Simulation summary

Ba₂SnGe (010) (space group Amm2, orthorhombic), film thickness 7.7 Å by MACE-MPA-0 (machine-learned potential) => specific surface energy 0.61 J/m^2
CoSi (001) (space group P2₁/c, monoclinic), film thickness 9.0 Å by DFT (r2SCAN) => average nearest-neighbour interatomic distance 2.278 Å, slab thickness between the outermost nuclei 7.407 Å, shortest interatomic distance 2.244 Å
SrMgPd₂Ga (100) (space group I4̄m2, tetragonal), film thickness 4.2 Å by DFT (LDA) (remark: doubtful: it includes the strain energy of another functional's geometry) => specific surface energy 1.00 J/m^2
TaNb₃Ru₄ (space group I4/mmm, tetragonal) by MACE-MPA-0 (machine-learned potential) => GH 60.29 GPa, modulus of elasticity (Hill average) 165.0 GPa, maximum zone-centre vibrational frequency of the computational cell 215.1 1/cm, νH 0.368, longitudinal wave velocity of the polycrystalline aggregate 5.087 km/s, transverse elastic wave velocity in the polycrystal 2.322 km/s
In2SnSe (space group I-42d) by DFT (r2SCAN) => cell volume per atom 33.2 A^3/atom
CaAg₂GaS₄ (space group I4̄2m, tetragonal), Te substitutional on S, on 1 of 16 sublattice sites by DFT (r2SCAN) => average DOS within approximately ±0.4 eV of the Fermi level 0.218 states/eV per atom
HfSeH₂ (space group R3m, rhombohedral), neutral H vacancy defect (site 2 of 2), 32-site supercell, all Δμ = 0 relative to the elemental phases by DFT-PBEsol (remark: doubtful) => energy of formation 0.45 eV
VMoMnFeAl (space group R3m, rhombohedral), neutral Mn vacancy defect, periodic cell with 35 atoms by SCAN+rVV10 => average DOS within approximately ±0.4 eV of the Fermi level 0.627 states/eV per atom
NbPt₂ (110) (space group Immm, orthorhombic), film thickness 4.6 Å by hybrid DFT (HSE06) (remark: doubtful: it includes the strain energy of another functional's geometry) => specific surface energy 1.91 J/m^2
YScSb (space group P4/nmm), (100) surface, 4.3 Å film by DFT-PBEsol => work function 3.34 eV
CuInTe2 (space group I-42d), Mn substituting for Cu, 1 in 10 by r2SCAN+rVV10 (remark: doubtful: the moment doesn't fit the electron count, so bands are partly filled on this k-mesh) => total spin magnetic moment of the cell 4.813 μB, largest atomic spin magnetic moment 4.437 μB
W₃Si₅C₈ (space group Cm, monoclinic), neutral Si-on-C antisite (site 4 of 8), periodic cell with 32 atoms by DFT-PBEsol => average DOS within approximately ±0.4 eV of the Fermi level 0.247 states/eV per atom
Sr₃Mg₂ (space group P4/mmm, tetragonal) by DFT (r2SCAN) => unit cell dimension a 4.237 Å, c 22.85 Å
MnFeB₃ (space group Cmcm, orthorhombic) by MACE-MPA-0 (machine-learned potential) (remark: without LO-TO splitting) => highest phonon wavenumber at q = 0 (without LO–TO splitting) 826 1/cm
Cu5In (space group Cmmm), (100) surface, 5.7 Å film by DFT-PBEsol => work function 4.47 eV
CaMgCu (space group P31m), neutral Ca interstitial, 27-atom cell by hybrid DFT (HSE06) => average DOS within approximately ±0.4 eV of the Fermi level 0.483 states/eV per atom
CsBeCl3 (space group C2/m), (110) surface, 7.0 Å film by hybrid DFT (HSE06) => electron affinity (EA) 0.97 eV
W₃SiO₈ (space group Immm, orthorhombic) by PET-OMAD-S (machine-learned potential) => GH 86.88 GPa, modulus of elasticity (Hill average) 236.8 GPa, maximum zone-centre vibrational frequency of the computational cell 858.4 1/cm, νH 0.363, longitudinal wave velocity of the polycrystalline aggregate 6.465 km/s, transverse elastic wave velocity in the polycrystal 2.998 km/s
CsNaPb2Br6 (space group R3), neutral Pb vacancy (site 2 of 2), 40-atom cell, from the pure elements by DFT (r2SCAN) => energy of formation 4.12 eV
HfW₄O₁₂ (space group I4/mmm, tetragonal) by hybrid DFT (HSE06) => average DOS within approximately ±0.4 eV of the Fermi level 0.231 states/eV per atom
La4GaSb (space group C2/c), neutral Ga vacancy, 24-atom cell, from the pure elements by PET-OMAD-S (machine-learned potential) => energy of formation 1.89 eV
ThIrAl (space group P-62m), (10-10) surface, 18.5 Å film by DFT-PBEsol => work function 3.03 eV
MgLa₂Co₂ (space group C2/m, monoclinic) by DFT (r2SCAN) => average DOS within approximately ±0.2 eV of the Fermi level 0.633 states/eV per atom
MnCoNi2 (space group I4/mmm), (100) surface, 3.5 Å film by PBEsol+DMFT => theoretical Eg 0.00 eV